Computed values

crystal & symmetry & theory & remark & result \\
\hline
tungsten arsenide W$_5$As$_4$ & I4/m & PBEsol & - & computed band gap 0.00 eV \\
magnesium molybdenum selenide MgMoSe$_4$ & P2/c & r2SCAN & - & mean distance from the Se site to its first shell of neighbours 2.553 Å \\
aluminum telluride Al$_2$Te$_5$ & Cmc2$_1$ & r2SCAN+rVV10 & - & formation energy -0.38 eV/atom \\
Cd$_2$CoC$_{10}$N$_4$O$_8$H$_{14}$Cl$_4$ & P$\bar{1}$ & PBEsol & doubtful & formation energy -0.65 eV/atom \\